First-principles data

HSE06+D3 predicts that an ultrathin sheet of monoclinic Cd₂SnBr₆ (space group C2/m) (1-layer slab) has an average nearest-neighbour interatomic distance of 2.817 angstrom, a thickness between the outermost atoms of 3.302 angstrom, a lattice parameter along the a axis of 4.100 angstrom and a b-axis length of 21.59 angstrom.
r²SCAN+rVV10+SOC gives monoclinic Cs₂TaF₂Br₄(110) surface (space group C2/m) (slab thickness = 12.2 Å) a work function Φ of 3.48 eV.
HSE06+D3(BJ) gives an ultrathin sheet of monoclinic In₃GaTeSe₃ (space group Pm) (1-layer slab) a m_e* of 0.18 m_0.
r2SCAN meta-GGA gives a neutral In antisite on the Sc site (InSc) (site 2 of 3) in monoclinic Y₂Sc₃InN₆ (space group Pm) (calculated in a cell of 24 atoms) a mean outward displacement of first-shell atoms from the defect site of 0.059 angstrom and a maximum host-atom displacement of 0.081 angstrom.
r2SCAN meta-GGA gives tetragonal Pt₅Zn (space group P4/mmm) a calculated band gap of 0.00 eV.
r2SCAN meta-GGA predicts that In substituting for Ga (InGa) in monoclinic CsGaS₃ (space group P2₁/c) (on 1 of 8 sublattice sites) has a lattice parameter along the a axis of 7.667 angstrom, a b-axis length of 12.65 angstrom, a cell parameter along the c axis of 6.525 angstrom, an average of the 4 shortest interatomic distances from the doping site of 2.466 angstrom and a ΔV_atom/V_atom of 1.348 %.
LAK gives tetragonal Hf₂ZrTiO₈ (space group P4̄2m) a calculated max. energy gap near E_F of 4.028 eV and a calculated HOMO-LUMO gap of 4.028 eV.
PBEsol+U predicts that Ge substituting for vanadium (Ge_V) in cubic CsVCl₆ (space group F4̄3m) (on 1 of 4 sublattice sites) has a total magnetic moment per cell of 0.904 μ_B and a largest local spin magnetic moment μ_spin of 0.101 μ_B.